Calculated properties

Q: What does r2SCAN on r2SCAN+rVV10 geometries give for a surface Al atom (bonded to 5 O; 1.5 Å below the adsorbate-free surface's top heavy atom; one of 2 alike) beside reacted SiHCl3 (split into Cl2HSi (on Al and O) and Cl (on Al)) on clean (0001)-oriented α-Al2O3 surface (0.73 nm⁻² coverage) (remark: other products may be lower)?
A: The Bader charge of Al (ground state) is 2.50 e and the Bader charge of Al (with the core hole, counting its charge) is 2.96 e.

Q: What does r²SCAN give for calcium on the aluminum site in AlN (charge -1, atom: Al with 4 N at 1.82 to 1.91 Å, 3.2 Å from the defect)?
A: The Bader charge of Al (ground state) is 2.39 e and the change in the Bader charge of Al (from the perfect crystal) is -0.01 e.

Q: What does r2SCAN on r2SCAN+rVV10 geometries give for a surface Al atom (bonded to 6 Ni and Al, and to N of the adsorbate; 0.3 Å above the adsorbate-free surface's top heavy atom; one of 2 alike) beside intact adsorbed Sn(NMe2)4 on bare NiAl (110) substrate (1.08 nm⁻² coverage) (remark: partly dissociated, with a bond stretched by over 18%)?
A: The Bader charge of Al (ground state) is 1.80 e, the Bader charge of Al (with the core hole, counting its charge) is 0.49 e and the range of the initial-state Al 2p3/2 shifts over the like atoms (highest less lowest) is 0.12 eV.